First-principles data

Crystal; Symmetry; Case; Theory; Proportion of states on the magnetic ions at the poorer edge of the DMFT band gap, defined as 0 if the gap is absent or set by a broad band [%]
Sc2Mn3Al9; Cmcm; double counting: fixed, kelvin: 600; r2SCAN+DMFT at 600 K with a fixed double counting; 0.00
WMn3B4; Pm; double counting: fixed, kelvin: 600; r2SCAN+DMFT at 600 K with a fixed double counting; 0.00
HfMnIr2; Fm-3m; double counting: fixed, kelvin: 600; r2SCAN+DMFT at 600 K with a fixed double counting; 0.00
Ti3VO6; R-3; double counting: fixed, kelvin: 600; r2SCAN+DMFT at 600 K with a fixed double counting; 0.00
Co2HfGe; Fm-3m; double counting: fixed, kelvin: 600; r2SCAN+DMFT at 600 K with a fixed double counting; 0.00
Na9Ir8O24; P-1; double counting: following, kelvin: 600; r2SCAN+DMFT at 600 K; 0.00
Co12Zn3InN3; R-3m; double counting: fixed, kelvin: 600; r2SCAN+DMFT at 600 K with a fixed double counting; 0.00
Hf2MnCo3; R-3m; double counting: fixed, kelvin: 1200; r2SCAN+DMFT at 1200 K with a fixed double counting; 0.00
MnAs; Fm-3m; double counting: fixed, kelvin: 600; r2SCAN+DMFT at 600 K with a fixed double counting; 0.00
MnFe3BAs2; P42/m; double counting: fixed, kelvin: 600; r2SCAN+DMFT at 600 K with a fixed double counting; 0.00
CrB6O12; R-3; double counting: following, kelvin: 600; r2SCAN+DMFT at 600 K; 0.00
Mn3Ir2Sb3; Imm2; double counting: fixed, kelvin: 600; r2SCAN+DMFT at 600 K with a fixed double counting; 0.00